Computed values

When a C atom (bonded to O and 2 C, and to O of the surface) of intact adsorbed hexafluoroacetylacetone (enol) on hydroxylated monoclinic HfO2(-111), with 2.3 terminal OH, 2.3 bridging OH and 2.3 H2O per nm² (coverage 0.76 per nm²) is calculated with r2SCAN on r2SCAN+rVV10 geometries (remark: at best metastable, as a reacted form is lower; a bond of the surface opens), the ground-state partial charge on C from Bader analysis is 1.17 e, the Q_Bader of C (final state, incl. core-hole charge) is 0.03 e and the Bader electrons gained by the adsorbate upon core-hole creation (overestimates the charge transfer) is 0.65.